compound	case	theory	remark	result
amorphous In-Ga-Zn oxide (In:Ga:Zn = 3:1:2)	Zn atom (bonded to 4 O; 3.67 Å from the defect) at interstitial H (charge -1; as H on metal; nearest metals In at 1.8 Å, In at 2.0 Å, In at 2.8 Å, In at 3.0 Å and In at 3.4 Å)	LAK on r²SCAN geometries	such values missed their lab check; a learned potential made the glass; usually not the lowest form at this charge; includes a lasting rearrangement of the glass; the sign means little, as η is near 1	C_Q(⁶⁷Zn) 11.2 MHz
a-In–Ga–Zn–O with cation ratio In:Ga:Zn = 1:3:2	Zn atom (bonded to 4 O and 1 H; to 5 O without the defect; 2.11 Å from the defect) at an O vacancy holding two H (charge 0; as two H on metals; the missing O was bonded to 1 Ga and 3 Zn; nearest metals Ga at 1.8 Å, Zn at 2.0 Å, Zn at 2.2 Å, Zn at 2.2 Å and Ga at 3.0 Å)	LAK on r²SCAN geometries	such values missed their lab check; a learned potential made the glass	C_Q(⁶⁷Zn) -33.4 MHz
a-In–Ga–Zn–O with cation ratio In:Ga:Zn = 2:1:2	Zn atom (bonded to 4 O; 3.46 Å from the defect) at interstitial H (charge -1; as H on metal; nearest metals Zn at 1.6 Å, Ga at 1.8 Å, In at 3.0 Å, Zn at 3.5 Å and In at 3.5 Å)	r²SCAN	such values missed their lab check; a learned potential made the glass; usually not the lowest form at this charge; includes a lasting rearrangement of the glass	C_Q(⁶⁷Zn) 32.3 MHz; quadrupolar asymmetry 0.58
amorphous InGaZnO4 quenched at 3 K/ps	Zn atom (bonded to 4 O; 2.67 Å from the defect) at an O vacancy holding one H (charge -1; as H on metal; the missing O was bonded to 1 Ga and 2 Zn; nearest metals Ga at 1.8 Å, Zn at 2.0 Å, Zn at 2.7 Å, Ga at 3.0 Å and Ga at 3.3 Å)	r²SCAN	such values missed their lab check; a learned potential made the glass; metals trap two of the electrons, and in HSE06 such forms are almost never as stable as charge +1; includes a lasting rearrangement of the glass	C_Q(⁶⁷Zn) -18.7 MHz; quadrupolar asymmetry 0.88
amorphous In-Ga-Zn oxide (In:Ga:Zn = 2:1:1)	Zn atom (bonded to 4 O; 3.39 Å from the defect) at an O vacancy holding one H (charge +1; as H on metal; the missing O was bonded to 3 In and 1 Zn; nearest metals In at 1.9 Å, In at 2.5 Å, Zn at 2.6 Å, In at 2.7 Å and In at 3.3 Å)	HSE06 on r²SCAN geometries	such values missed their lab check; a learned potential made the glass; includes a lasting rearrangement of the glass	C_Q(⁶⁷Zn) 10.2 MHz
a-In–Ga–Zn–O with cation ratio In:Ga:Zn = 4:2:3	Zn atom (bonded to 4 O; to 5 O without the defect; 3.30 Å from the defect) at an O vacancy (charge +2; the missing O was bonded to 3 In and 1 Ga; nearest metals In at 2.0 Å, In at 2.4 Å, In at 2.7 Å, Ga at 2.9 Å and In at 3.2 Å)	HSE06 on r²SCAN geometries	such values missed their lab check; a learned potential made the glass	C_Q(⁶⁷Zn) 21.2 MHz
a-In–Ga–Zn–O with cation ratio In:Ga:Zn = 1:1:2	Zn atom (bonded to 4 O at 1.94 to 2.03 Å), melt-quench model no. 5, without defects	r²SCAN	such values missed their lab check; a learned potential made the glass	C_Q(⁶⁷Zn) -20.3 MHz; quadrupolar asymmetry 0.64
a-InZnO (In:Zn = 1:5)	Zn atom (bonded to 4 O at 1.90 to 2.00 Å), melt-quench model no. 1, without defects	HSE06 on r²SCAN geometries	such values missed their lab check; a learned potential made the glass	C_Q(⁶⁷Zn) -16.2 MHz
a-GaZnO (Ga:Zn = 1:5)	Zn atom (bonded to 4 O at 1.93 to 2.04 Å), melt-quench model no. 1, without defects	r²SCAN with semicore states	such values missed their lab check; a learned potential made the glass	C_Q(⁶⁷Zn) 20.6 MHz
a-In–Ga–Zn–O with cation ratio In:Ga:Zn = 1:3:6	Zn atom (bonded to 4 O; 3.25 Å from the defect) at an O vacancy holding one H (charge +1; as H on metal; the missing O was bonded to 1 Ga and 3 Zn; nearest metals Zn at 1.7 Å, Zn at 1.9 Å, Zn at 2.2 Å, Ga at 2.9 Å and Zn at 2.9 Å)	HSE06 on r²SCAN geometries	such values missed their lab check; a learned potential made the glass	C_Q(⁶⁷Zn) 21.0 MHz
a-InZnO (In:Zn = 1:3)	Zn atom (bonded to 4 O at 1.93 to 2.08 Å), melt-quench model no. 2, without defects	r²SCAN with semicore states	such values missed their lab check; a learned potential made the glass; the sign means little, as η is near 1	C_Q(⁶⁷Zn) -22.5 MHz
a-In–Ga–Zn–O with cation ratio In:Ga:Zn = 1:1:4	Zn atom (bonded to 4 O; 2.36 Å from the defect) at an O vacancy holding two H (charge +2; as one H on metal and a hydroxyl; the missing O was bonded to 2 Ga and 1 Zn; nearest metals Ga at 1.8 Å, Zn at 1.9 Å, Ga at 2.0 Å, Ga at 3.2 Å and Ga at 3.4 Å)	HSE06 on r²SCAN geometries	such values missed their lab check; a learned potential made the glass	C_Q(⁶⁷Zn) -15.4 MHz